Formula  Symmetry  Case  Method  Result
FeNi2Ta  P4/mmm, #123  -  DFT-PBEsol  density of states within about 0.4 eV of the Fermi energy 0.776 states/eV per atom; spin polarization P close to the Fermi level -49.96 %; largest local magnetic moment (spin contribution) 0.848 μ_B; magneto-crystalline anisotropy energy per atom (positive values indicate an easy axis) 0.006 meV per atom; volumetric magnetocrystalline anisotropy Kmc (positive for easy axis, negative for easy plane) 0.085 MJ/m³; orbital moment m_orb of the most strongly magnetic element 0.039 μ_B
MnPtS2Se2  P2/m, #10  4:4 superlattice  r2SCAN+rVV10  total magnetic moment per atom 0.50 μB per atom